First-principles data

When In substituting for Al in Ga4AlAsSb4 (R3m) (1 in 4) is calculated with LDA, the density of states within about 0.4 eV of the Fermi level is 0.060 states/eV per atom.

We ran r²SCAN on the (010) surface of SrMg5In6 (Cmmm) (7.1 Å film) and found that its surface energy is 0.7 J/m².

When a neutral native O interstitial (O<sub>i</sub>) in Br<sub>2</sub>H<sub>4</sub>MgO<sub>2</sub> (C2/m) (27-atom cell) is calculated with DSH, the calculated widest gap near the Fermi level is 7.000 eV and the calculated gap between filled and empty levels is 7.000 eV.

When NiPt5Al2 (I4/mmm) is calculated with r²SCAN, the net magnetic moment is 0.2 μB per atom.

When Au2CuZn4 (R-3m) is calculated with PBEsol, the volume is 16 Å³ per atom.

We ran r²SCAN on a neutral Ta monovacancy (VTa) (site 1 of 2) in Zr<sub>2</sub>Ta<sub>3</sub>C<sub>5</sub> (zirconium tantalum carbide) (I4/mmm) (50-atom cell, from the pure elements) and found that its formation energy is 4.6 eV.

We ran HSE06 on a neutral Se vacancy in Pb3SnS2Se2 (Cmmm) (32-atom cell) and found that its calculated gap between filled and empty levels is 0.049 eV.

We ran PBEsol on a (10-10) slab of intermetallic Ni<sub>5</sub>Al (P-62m) (3.7 Å film) and found that its net magnetic moment is 0.4 μB per atom.